According to HSE06 hybrid DFT, interstitial H in zincblende SiGe (space group F-43m, No. 216) (an ordered alloy, charge 0, spin 1/2, about C3v symmetry, nucleus: Ge with 4 Si at 2.40 to 2.42 Å, 4.0 Å from the atom with the most spin, mean of 3 alike) (remark: this charge is never the stable one; probably depends on the cell's size; sensitive to the k-mesh) has an integrated spin magnetization in the atom's Voronoi volume of 0.026 electrons, a Ns↑ − Ns↓ in the atom's PAW sphere of 0.001 electrons, a p-orbital spin population in the atom's PAW sphere of 0.016 electrons and an atomic d spin population ρd (PAW sphere) of 0.001 electrons.

According to HSE06 on r²SCAN geometries, an O atom (bonded to 3 In and 1 Zn; 3.60 Å from the defect) at an O vacancy (charge +2; the missing O was bonded to 4 In; nearest metals In at 2.4 Å, In at 2.4 Å, In at 2.5 Å, In at 2.7 Å and Zn at 3.0 Å) in amorphous ternary oxide containing indium and zinc in a mole ratio of 1 to 2 (remark: such values missed their lab check; a learned potential made the glass; the structure isn't a minimum in HSE06) has a C_Q (e²qQ/h) of ¹⁷O of 2.95 MHz.